Computed values

formula & symmetry & functional & result \\
\hline
Mg$_{2}$Pd$_{2}$InGa & Pmc2$_{1}$, orthorhombic & DFT-r2SCAN & plasma frequency ω$_{p}$ 5.29 eV; square root of the mean-square Fermi velocity 7.50 ×10⁵ m/s; product of resistivity and mean free path 14.1 ×10⁻¹⁶ Ω m²; smallest principal plasma frequency 4.38 eV; highest plasma frequency ω$_{p}$ in any direction 6.46 eV; resistivity–mean free path product along the best axis 10.1 ×10⁻¹⁶ Ω m² \\
PmSI & R$\bar{3}$m, rhombohedral & r²SCAN+rVV10 & energy separation between the two highest valence bands 0.53 eV \\
SrCu2Zn3 & Cmcm & DFT-r2SCAN & volume 17.6 A^3/atom \\
Pa2O5H2 & Cmmm & DFT-r2SCAN & electron DOS effective mass 9.0 m_e; effective conduction band density of states (300 K) 6.7e+20 per cm³; energy distance from the lowest conduction band to the next 0.00 eV; m$_{h}$ 0.78 m_e; valence-band density-of-states effective mass 0.98 m_e; N$_{v}$ at 300 K 2.5e+19 per cm³ \\
SrNiSn$_{3}$ & Pmn2$_{1}$, orthorhombic & DFT-r2SCAN & color coordinate L* 83; a* coordinate in CIELAB color space -1; CIELAB b* 4; chroma in the CIE L*a*b* colour space 4 \\
Ca$_{3}$SnSi$_{2}$O$_{9}$ & P2$_{1}$/c, monoclinic & DFT-r2SCAN & 5s orbital population per Sn atom (occupied states) 0.7; tin 5s band centre (filled states only, valence band top at zero) -6.18 eV; 5p orbital population per Sn atom (occupied states) 0.9; tin 5p band centre (filled states only, valence band top at zero) -3.57 eV; 3p orbital population per Si atom (occupied states) 0.9; silicon 3p band centre (filled states only, valence band top at zero) -3.96 eV \\
C$_{12}$H$_{8}$MnN$_{2}$Se$_{3}$Sn & P$\bar{1}$, triclinic & r²SCAN+rVV10 & net magnetic moment μ 0.00 μ_B/atom \\
La2GeP & Cmcm & r²SCAN+rVV10 & occupied Ge 4p band center relative to the Fermi level -2.34 eV; 3p orbital population per P atom (occupied states) 3.8; occupied P 3p band center relative to the Fermi level -2.29 eV \\